Sc₂HfS₅ (Cmcm, no. 63), holes by HSE06 + SOC -> Seebeck coefficient (1e+18 cm⁻³ doping, 900 K) 614 uV/K, Seebeck coefficient (1e+19 cm⁻³ doping, 900 K) 416 uV/K, Seebeck coefficient (1e+20 cm⁻³ doping, 900 K) 227 uV/K, Seebeck coefficient (1e+21 cm⁻³ doping, 900 K) 81 uV/K
AgCuZnSiTe₄ (I4̄, no. 82), electrons in the conduction band by HSE06 + SOC -> Seebeck coefficient (1e+18 cm⁻³ doping, 300 K) -378 uV/K, Seebeck coefficient (1e+19 cm⁻³ doping, 300 K) -196 uV/K, Seebeck coefficient (1e+20 cm⁻³ doping, 300 K) -66 uV/K, Seebeck coefficient (1e+21 cm⁻³ doping, 300 K) -26 uV/K